At the DFT (PBEsol) level, a neutral H interstitial in Y5Ge3 in Fmmm (32-atom cell, Y-rich) shows a defect formation energy of -1.25 eV.
At the rVV10 level, a neutral V-on-Mo antisite (next to 6 Te) in Mo2V2S5Te3 in P3m1 (36-atom cell, from the pure elements) shows a defect formation energy of 0.06 eV.
According to hybrid DFT (HSE06), a neutral Mn_V center (next to 1 Cr, 4 Mn and 9 V) in MnCrV4 in No. 123 (24-atom supercell, referenced to the pure elements) (remark: doubtful: it includes the strain energy of another functional's geometry) has a defect formation energy of 2.18 eV.
According to PET-OMAD-S (machine-learned potential), a neutral Ga_Al center (13-fold site) in Al6Ga2Ru in No. 157 (27-atom supercell, referenced to the pure elements) has a defect formation energy of 0.06 eV.